Computed values

| formula | symmetry | system | theory | remark | defect formation energy [eV] |
|---|---|---|---|---|---|
| ferroelectric lithium tantalate | - | neutral native oxygen interstitial (O_i), relative to the pure elements, supercell of 40 atoms | PBE | doubtful: it includes the strain energy of another functional's geometry | 2.00 |
| ordered W0.75Mo0.25Te2 | Pm, monoclinic | neutral tellurium vacancy (VTe) (site 8 of 8), relative to the pure elements, supercell of 24 atoms | MACE-MPA-0 (machine-learned potential) | doubtful: it includes the strain energy of another functional's geometry | 1.77 |
| AgAl | R-3m, rhombohedral | neutral aluminum vacancy (VAl), 32-site supercell, μ_Al at the Al-rich limit | LDA | doubtful: it includes the strain energy of another functional's geometry | 0.99 |
| CSi3 | P3m1, trigonal | neutral silicon vacancy (VSi) (next to 1 C), 36-site supercell, μ_C at the C-rich limit | AM05 | doubtful: it includes the strain energy of another functional's geometry | -0.81 |
| Si3C2 | R-3m, rhombohedral | neutral carbon antisite on the silicon site (CSi) (next to 1 C), 40-site supercell, μ_Si at the Si-rich limit | SevenNet-l3i5 (machine-learned potential) | - | 1.20 |
| CaMgO4 | P21/c | neutral Ca vacancy, 24-atom cell, from the pure elements | AM05 | doubtful: it includes the strain energy of another functional's geometry | 8.03 |
| ordered Sn0.125Ge0.875 | Amm2, orthorhombic | neutral tin vacancy (VSn), 32-site supercell, μ_Sn at the Sn-rich limit | revPBE | doubtful: it includes the strain energy of another functional's geometry | 1.17 |
| ordered In0.5Ga0.5P0.5As0.5 | P3m1, trigonal | neutral gallium antisite on the indium site (GaIn), relative to the pure elements, supercell of 36 atoms | PET-OMat-S+D3(BJ) (machine-learned potential) | - | -0.34 |